Simulation summary

Within PBEsol, Na2LiBi3S6 (C2/m) (remark: doubtful: it includes the strain energy of another functional's geometry) is found to have an enthalpy of mixing ΔH_mix from the R3̄m end members NaBiS₂ and LiBiS₂ of 7.334 meV/atom.
Within SevenNet-l3i5 (machine-learned potential), In2Ga4PAs5 (Pm) is found to have a volume of 25.1 Å3/atom.
Within PBEsol, Ge₄Bi₃SbTe₁₀ (Pm, monoclinic) is found to have an E_form of -0.09 eV atom⁻¹.
Within PBEsol, the Sc₃AlN₄(010) surface (C2/m, monoclinic) (4.6 Å thin film) is found to have an average distance from each atom to its closest neighbor of 2.012 angstrom, a slab thickness d between the centres of the outermost atoms of 3.072 angstrom and a shortest interatomic contact of 1.857 angstrom.